With PBEsol, we obtain for an ordered GeS0.5Te0.5(110) slab in P2_1/m (slab thickness = 16.4 Å) an IP of 4.7 eV.
Calculations on a LaIrO4(001) slab in P2_1/c (slab thickness = 3.7 Å) with HSE06 (remark: doubtful: this k-mesh is coarse for a metal) yield an IP of 5.7 eV.
With HISS, we obtain for a Zr6GeBi2(10-10) slab in P-62m (slab thickness = 6.6 Å) a workfunction of 3.7 eV.
Calculations on Au3Zn2Cu6 in C2/m with BLYP (remark: doubtful: it includes the strain energy of another functional's geometry) yield a ΔH_mix relative to Au3Cu8 (C2/m) and Au3Zn8 (C2/m) of -45.64 meV per atom.
Calculations on Ru4Rh5 in I4/mmm with PBEsol yield a volume per atom of 13 Å³ per atom.
With LDA, we obtain for the (100) surface of β-RbCrCl3 in C2/m (12.0 Å film) (remark: not the ground state) an IP of 3.7 eV.
With LDA, we obtain for the (100) surface of Ir8Co in I4/mmm (8.0 Å film) a N(E) within ~0.2 eV of EF of 1.301 states/eV per atom, an electron spin polarization in an energy window around EF of -3.59 % and a maximum local spin moment of 0.874 μ_B.
With PBEsol, we obtain for Ti2FePtSb2 in I-42d a lowest q = 0 optical phonon frequency ν_opt (minus sign if imaginary) of 98.96 1/cm.